formula  space group  system  theory  remark  result  observed
BaSr2P2O8  R-3m  +3% biaxial strain in the (0001) plane  HSE06@PBE  -  computed electronic band gap 6.7 eV  -
Al2O6ScY  P-3m1, #164  (10-10) in-plane biaxial strain of +2.4%, no out-of-plane cell relaxation  GGA-PBEsol  -  computed electronic band gap 3.6 eV  -
O6SW  P4mm, #99  -  PW91  without LO-TO splitting  highest-frequency Γ mode without LO–TO splitting 1213 cm^-1  -
ReO3-type tungstic oxide  -  (110) in-plane biaxial strain of -3%, no out-of-plane cell relaxation  PET-OMAD-S (machine-learned potential)  -  energy difference ΔE with respect to the unstrained lattice 46.17 meV per atom; mean in-plane stress σ∥ (positive = tensile) -19.29 GPa  -
CdSeTe5Zn5  P3m1, #156  -  WC  doubtful: it includes the strain energy of another functional's geometry  ΔHf -0.4 eV atom⁻¹  -
HgO2Pt  P2_1/c, #14  uniaxial strain ∥ [010]: -1%  SevenNet-0 (machine-learned potential)  doubtful: it relaxed to a cell whose proportions differ from the given one's by over 8%  cell volume per atom 16 Å^3/atom  -
SiGe  P21/m  +1% biaxial strain in the (001) plane  GGA-PBEsol  -  computed lowest direct bandgap 0.471 eV  -
FeGa3  P42/mnm  -1% biaxial strain in the (001) plane  PET-OMAD-S+D3(BJ) (machine-learned potential)  -  energy difference ΔE with respect to the unstrained lattice 1.698 meV per atom; mean in-plane stress σ∥ (positive = tensile) -1.846 GPa  -
cubic SrTiO3  Pm-3m  started as Pmmm  RPBE  -  computed electronic band gap 1.9 eV  band gap = 3.2 eV (298 K)
AgBrClNa  P3m1, #156  -  GGA-PBE  doubtful: it includes the strain energy of another functional's geometry  ΔHf -1.2 eV atom⁻¹  -
AlCHfTa  P-3m1, #164  +2.4% [0001] uniaxial strain, lateral dimensions fixed  GGA-PBEsol  -  near-Fermi-level density of states (DOS, window half-width ≈ 0.2 eV) 0.326 states/eV per atom  -
MoS3TeW  P3m1, #156  -  PBE+D3(BJ)  -  lowest zone-center optical phonon frequency (negative if imaginary) 30.69 cm^-1  -
SnO2  P42/nmc  on the lattice of ZrO2  GGA-PBEsol  -  elastic stiffness coefficient c11 297.2 GPa; elastic stiffness coefficient c12 258.5 GPa; elastic stiffness coefficient c13 85.77 GPa; elastic stiffness coefficient c33 301.5 GPa; elastic stiffness coefficient c44 -5.49 GPa  -
Fe6GaGe5Mg  P-6m2, #187  -  GGA-PBE  -  magnetic moment 0.0 μ_B/atom  -
CoPt3Si8  Cmmm, #65  -  GGA-PBE  -  ρ_calc 7.810 g/cc; mean NN distance 2.397 Å; a-axis lattice constant 8.063 Å; length of lattice vector b 11.49 Å; c lattice constant 3.988 Å; mean distance d_avg of the 8 nearest atoms from the Pt site 2.504 Å  -
CGe3Si6Sn2  Cm, #8  -  r²SCAN  -  a-axis lattice constant 17.00 Å; length of lattice vector b 3.897 Å; c lattice constant 7.822 Å; ρ_calc 4.184 g/cc; mean NN distance 2.284 Å; β angle of the conventional unit cell 103.1 °  -
CdHgSb  F-43m, #216  -  PET-OMat-S (machine-learned potential)  -  cell volume per atom 28 Å^3/atom  -
3C-carborundum  -  -  LDA  doubtful: it includes the strain energy of another functional's geometry  ΔE (vs. P3m1 phase) 0.93 meV per atom  -
HfSi4TiW2  Pm, #6  +1% isotropic strain within the (001) plane  GGA-PBEsol  -  d_max from Ti to its first coordination shell 2.710 Å; out-of-plane strain ε⊥ for the (001) orientation -0.900 %  -
C4GeSi4Sn  P3m1, #156  at p = 2 GPa  rev-vdW-DF2  doubtful  near-Fermi-level density of states (DOS, window half-width ≈ 0.2 eV) 0.193 states/eV per atom  -
ZrVCl6  Fm-3m  -  GGA-PBEsol  not the ground state  ΔHf -1.5 eV atom⁻¹  -
CCa2Na4S2  P4/mmm, #123  -  LDA  -  near-Fermi-level density of states (DOS, window half-width ≈ 0.2 eV) 0.870 states/eV per atom  -
CsLaS6Ti2  P-6m2, #187  at p = 3 GPa  GGA-PBEsol  -  a-axis lattice constant 6.457 Å; c lattice constant 5.584 Å; ρ_calc 4.612 g/cc; mean NN distance 2.555 Å; minimum distance from S to its nearest neighbors 2.378 Å; d_max from S to its first coordination shell 2.400 Å  -
SiSn  Fmmm, #69  -3.6% isotropic strain within the (010) plane  GGA-PBEsol  -  lowest zone-center optical phonon frequency (negative if imaginary) 54.45 cm^-1  -
aluminium nitride (AlN)  -  (0001) in-plane biaxial strain of +1%, no out-of-plane cell relaxation  GGA-PBEsol  -  mean NN distance 1.906 Å; minimum distance from Al to its nearest neighbors 1.906 Å; d_max from Al to its first coordination shell 1.912 Å  -
AlN2Nb  P-3m1, #164  +2.4% isotropic strain within the (0001) plane  LDA  -  near-Fermi-level density of states (DOS, window half-width ≈ 0.2 eV) 0.286 states/eV per atom; average band velocity magnitude at EF 4.404 10⁵ m/s; energy difference ΔE with respect to the unstrained lattice 21.35 meV per atom; mean in-plane stress σ∥ (positive = tensile) 14.63 GPa  -
WSn3S8  R-3m  -0.8% biaxial strain in the (0001) plane  GGA-PBE  -  near-Fermi-level density of states (DOS, window half-width ≈ 0.4 eV) 0.393 states/eV per atom  -
F6PbSnTl2  P4/mmm, #123  -  SevenNet-0 (machine-learned potential)  without LO-TO splitting  highest-frequency Γ mode without LO–TO splitting 368 cm^-1  -
HfN2Zr  P-6m2, #187  P-6m2 ordering, 50% unlike pairs  r²SCAN  -  near-Fermi-level density of states (DOS, window half-width ≈ 0.4 eV) 0.233 states/eV per atom  -
Mo3Se4Te4W  Pm, #6  +1.5% isotropic strain within the (001) plane  rev-vdW-DF2  -  energy difference ΔE with respect to the unstrained lattice 5.372 meV per atom; mean in-plane stress σ∥ (positive = tensile) 2.524 GPa  -
C2Ge2Nb5Sn  R3m, #160  -  PET-MAD-S 1.6 (machine-learned potential)  without LO-TO splitting  highest-frequency Γ mode without LO–TO splitting 652 cm^-1  -
TiMoSe2S2  P-6m2  -  LDA  -  near-Fermi-level density of states (DOS, window half-width ≈ 0.2 eV) 0.239 states/eV per atom  -